First-principles data

GeSi2C2Sn (space group No. 119), Ge_Si^×, 30-atom supercell; r2SCAN+rVV10; electronic density of states near the Fermi level (within about 0.4 eV): 0.105 states/eV per atom
PtCu2 (space group No. 71); DFT (r2SCAN); electronic density of states near the Fermi level (within about 0.4 eV): 0.421 states/eV per atom
Nb2TaCN2 (space group No. 107), S_N (next to 2 Nb and 4 Ta), 1 of 10 replaced; DFT (r2SCAN); electronic density of states near the Fermi level (within about 0.4 eV): 0.354 states/eV per atom
B8N7P (space group No. 6), Si_B (site 6 of 8), dopant: Si, 12.5%; DFT (PBE); electronic density of states near the Fermi level (within about 0.4 eV): 0.086 states/eV per atom
Pt3TeSe5 (space group No. 156), P_Se (site 3 of 5), dopant: P, 5%; r2SCAN+D3(BJ) (remark: doubtful: the average over energy may be far from the value at the Fermi level itself, and can even change the other way); electronic density of states near the Fermi level (within about 0.4 eV): 0.223 states/eV per atom
HfNbCN (space group No. 160); DFT (r2SCAN); electronic density of states near the Fermi level (within about 0.4 eV): 0.307 states/eV per atom
WSiC2 (space group P63mc), neutral Si-on-C antisite (next to 1 Si and 3 W), 32-atom cell; DFT (PBEsol); electronic density of states near the Fermi level (within about 0.4 eV): 0.398 states/eV per atom
AlCu (space group P-1), neutral Al vacancy (next to 3 Al and 8 Cu), 30-atom cell; LAK; electronic density of states near the Fermi level (within about 0.4 eV): 0.232 states/eV per atom
IrCo3 (space group No. 187), V_Co^× (next to 12 Co), 36-atom supercell; DFT (r2SCAN); electronic density of states near the Fermi level (within about 0.4 eV): 0.866 states/eV per atom; DOS spin polarization near E_F: -42.66 %; total magnetization of the cell: 52.57 Bohr magnetons; largest on-site spin moment: 2.051 Bohr magnetons
1T-niobium disulfide, with +1% equibiaxial strain applied parallel to (0001); GFN1-xTB (tight binding) (remark: doubtful: it relaxed to a cell whose proportions differ from the given one's by over 8%); electronic density of states near the Fermi level (within about 0.4 eV): 1.084 states/eV per atom
AgAl3 (space group No. 12), In_Ag, 1 of 9 replaced; DFT (PBEsol) (remark: doubtful); electronic density of states near the Fermi level (within about 0.4 eV): 0.330 states/eV per atom
Mo6GaAl (space group No. 200); DFT-LDA; electronic density of states near the Fermi level (within about 0.4 eV): 0.434 states/eV per atom